First-principles data

Q: What does SG4 give for CsRbAu2F8 (space group Imm2)?
A: The calculated smallest valence-to-conduction band gap at the same k-point is 2.636 eV.

Task: estimate the r2SCAN meta-GGA result for YPt3P (space group I4mm).
Answer: phonon-limited basal-plane resistivity at 300 K 23.21 uOhm cm, phonon resistivity ρph parallel to c at T = 300 K 24.82 uOhm cm, EPC constant λ 0.315 and electron MFP at 300 K 7.806 nm

Q: What does GGA-PBEsol give for MnGaSn (space group I4mm) (remark: not the ground state)?
A: The C12 is 102.7 GPa, the C13 is 50.84 GPa, the C33 is 99.02 GPa, the C44 is 75.35 GPa, the largest single-site spin moment (m_max) is 1.840 Bohr magnetons and the ν_VRH is 0.284.

Q: What does HSE06 hybrid DFT give for Ti5VCN5 (space group P3m1)?
A: The electronic density of states near the Fermi level (within about 0.4 eV) is 0.316 states/eV per atom.

Q: What does rVV10 give for InSbSSe2 (space group P3m1)?
A: The V/N is 27 Å³ per atom.

Task: estimate the GGA-PBEsol result for L12 NbRh3 (+3% (110) biaxial strain, out-of-plane dimension fixed).
Answer: lowest optical phonon frequency at Γ (imaginary shown as negative) 107.2 cm^-1

Task: estimate the r2SCAN meta-GGA result for orthorhombic MgSiN2 (space group Pna21) (-2.4% uniaxial strain along [100]).
Answer: V/N 10 Å³ per atom

Task: estimate the HSE06 hybrid DFT result for Al2B3N4As (space group Imm2) (constrained to the Al2B3N4P lattice).
Answer: calculated bandgap energy 1.1 eV

Task: estimate the HSE06 hybrid DFT result for Pd2Cl5F3 (space group Cm) (-3.6% (001) biaxial strain, out-of-plane dimension fixed) (remark: doubtful).
Answer: calculated bandgap energy 1.2 eV

Q: What does optB88-vdW give for Pb3Sn2Se2Te3 (space group R3m) (remark: doubtful: the gap is so narrow that the bands may be inverted)?
A: The electron band mass is 0.11 m_0.

Q: What does r2SCAN meta-GGA give for cesium rubidium silver selenide (CsRbAg2Se2) (space group P4mm)?
A: The lowest optical phonon frequency at Γ (imaginary shown as negative) is 30.47 cm^-1.

Task: estimate the r2SCAN meta-GGA result for francium potassium iodide (FrKI2) (space group R-3m) ((0001) in-plane biaxial strain of -3%).
Answer: a 5.109 Å, c-axis length 27.30 Å, ρ_calc 4.164 g/cm3, mean NN distance 3.647 Å, shortest K–X distance (X in the first shell) 3.563 Å and longest K–X distance (X = first-shell neighbor) 3.563 Å